First-principles data

At the ωB97X-D3(BJ) level, the gas-phase reaction Al(CH3)3 + Si(OH)2(OSiH3)2 → Al(OSi(OH)(OSiH3)2)(CH3)2 + CH4 (second reactant: a molecular model of a geminal silanol; surface modeled: silica) shows a d(H–C) of the new bond in the second product of 1.10 Å and a Mayer bond order between the newly bonded H and C atoms in the second product of 1.00. According to HSE06, CaCo2Si2 in I4/mmm (r2SCAN-relaxed structure) has an average carrier speed at the Fermi level of 7.70 ×10⁵ m/s. According to r2SCAN+rVV10//rev-vdW-DF2, *CoI2 → *CoI + *I on CoSi2(111) (Si-terminated) (remark: this method puts whole depositions too far uphill) has a ΔE_r (each adsorbed species calculated separately) of -0.04 eV. At the r2SCAN+rVV10//rev-vdW-DF2 level, the surface reaction Al(C2H5)3(ads) + TaCl5(ads) → Al(C2H5)3Cl(ads) + TaCl4(ads) on Al-terminated Al3Ta(110) (remark: the same calculation in rev-vdW-DF2 missed its lab check; the program warned about an electronic state; close to its periodic image, so may depend on the cell's size; a lower path, on which other bonds change too, may exist; a much lower path may exist; no saddle was found on the path; further bonds break past the saddle) shows a top of the proposed energy profile, referenced to the individually adsorbed reactants of 1.87 eV. According to ωB97M-V//ωB97X-D3(BJ), AlH2F⁺ → F⁺ + AlH2 in the gas phase (remark: not checked against measurements) has a D(0 K) of 13.23 eV. According to PBEsol, polar orthorhombic (Pca21) HfO2 with Al on 6.25% of the cation sites and Ta on 6.25% of the cation sites (stress-free, one quasi-random Hf28Al2Ta2O64 cell, uniform polarization reversal with the polar and spacer layers swapping roles) (remark: not checked against measurements) has a ferroelectric switching barrier of 51.7 meV per formula unit, an energy of the switched state referenced to the as-built state, dopants staying on the same sites of 8.9 meV per formula unit and a ½ΔP on switching, c-axis component of 49.8 μC cm⁻². At the DD-RSH-CAM level, C(O) in alpha-quartz SiO2 in P3_221 (remark: this charge state isn't settled) shows a C–Si nearest-neighbour bond length for charge -1 of 1.74 Å, a C dopant offset from the lattice site at q = -1 of 0.38 Å, a C–Si nearest-neighbour bond length for charge -2 of 1.74 Å and a C dopant offset from the lattice site at q = -2 of 0.54 Å. According to LDA, Sn-substituted perovskite SrTiO3 (5 Sn on Ti sites per 8 formula units) (one SQS supercell relaxed to zero stress, P1 symmetry, a_pc ≤ b_pc ≤ c_pc, monodomain, fixed-strain response at T = 0 K) (remark: not checked against measurements; seems to include a switch that may be irreversible; the cell is polar, so this may be a frozen ferroelectric's response; omits the quantum motion that keeps real SrTiO3 non-polar) has an effective dielectric constant along the b axis over a ±1 MV/cm field range of 86.2, an induced polarization along b at 1 MV/cm (stiffer sense) of 2.98 μC cm⁻², an energy storage density at 1 MV/cm along b, in the stiffer direction of 1.40 J/cm³, an induced polarisation along the b axis at 1 MV/cm (softer polarity) of 12.10 μC cm⁻² and an energy stored per unit volume in a 1 MV/cm field along the softer of the ±b directions of 3.13 J/cm³. According to HSE06 (partly with r2SCAN force constants) + T-matrix and Boltzmann transport, H(Ge) in Ge (defect charge -3, off-center H resembling an interstitial next to a vacancy, scattering by free carriers excluded, 1e20 defects per cm³) (remark: the same calculation in r2SCAN missed its lab check on dopants that give free carriers; rough, as its electronic state depends on the k-points; rough, as an atom is too loosely held to be harmonic) has a lattice thermal conductivity κ_L at 300 K for a boundary mean free path of 20 nm of 5.62 W/m·K, a lattice thermal conductivity κ_L at 300 K for a boundary mean free path of 100 nm of 9.14 W/m·K and a lattice thermal conductivity κ_L at 300 K for a boundary mean free path of 1000 nm of 13.6 W/m·K. At the transition-state theory on optB88-vdW//r2SCAN+rVV10 level, isopropoxodimethylaluminium adsorbed on a full inhibitor layer of aniline (bound by aniline + OH* → C6H6N* + H2O; 4.5 per nm²), less one molecule per cell, on a-Al2O3 (7.2 OH/nm²) (surface cell area 1.11 nm²) (remark: not checked against measurements; one patch of a glass that a learned potential made; the slab has a lower form; with estimated vibrations) shows a base-10 logarithm of the rate constant for desorption of the intact molecule in s⁻¹ at 150 °C of 10.4 and a base-10 logarithm of the rate constant for desorption of the intact molecule in s⁻¹ at 250 °C of 12.8. At the r2SCAN-D4//ωB97X-D3(BJ) level, the gas-phase dissociative electron attachment e⁻ + HfF4(AsH3) → HfF4⁻ + AsH3 (remark: not checked against measurements) shows a thermochemical threshold at 0 K of -0.13 eV. According to ωB97M-V/SMD//B3LYP-D4, low-k OSG hydrolysis in water with H3PO4 assisting (cluster Si(CH3)(OH)2-OSi(OH)3, Si-O bond broken) (3 more waters included explicitly, 1 mol dm⁻³ etchant, proceeds directly with no adduct) (remark: this method missed its lab check) has an electronic energy ΔE of the prereaction complex referenced to the free reactants of -64.7 kJ/mol, an electronic energy of the transition state relative to the separated reactants (Si-O forms, Si-O breaks and 2 H transfers) of 9.2 kJ/mol and a relative electronic energy of the product complex (separated reactants set to zero) of -42.3 kJ/mol. According to r2SCAN+rVV10, an M-phase (P21/c) ZrO2 (111) film with 2 layers of metal ions and vacuum on both sides (uncapped, lattice free to relax in plane, pre-relaxation areas) (remark: not checked against measurements; the film left that phase as it relaxed, and what it became depends on the search) has a mean effective coordination number CN_eff for cation plane 1 from the top surface and its counterpart from the bottom surface of 6.9. At the RPBE//rev-vdW-DF2 level, SiH* + * → H* + Si* on Rh(211), with * a surface site shows a reaction barrier measured from the adsorbed reactant of 0.03 eV. According to PW6B95-D3(BJ)//ωB97X-D3(BJ), the product complex for the gas-phase abstraction reaction TiCl4 + CH3 → TiCl3 + CH3Cl (total electron spin 1/2) (remark: not checked against measurements) has an enthalpy at 298 K with respect to the infinitely separated reactants of -44.5 kJ/mol. At the HSE06 + transition-state theory with a kT/h prefactor level, a Si3≡Si• dangling bond near the HfSiO4/Si(001) interface (0.5 Å into the Si from interface 2, the lower (001) face of Si against HfSiO4, total charge +1, reaction: Si-H + H in a bond of the channel → bare Si + H2) (remark: one path at one site in one model; the H2 is bound to the site; this method missed its lab check) shows a log10(k_f/s⁻¹) with zero-point energy correction at 125 °C of 4.5, a log10(k_f/s⁻¹) with zero-point energy correction at 400 °C of 8.1, a zero-point-corrected log10 of the reverse reaction rate in s⁻¹ at 125 °C of 6.5 and a zero-point-corrected log10 of the reverse reaction rate in s⁻¹ at 400 °C of 9.3.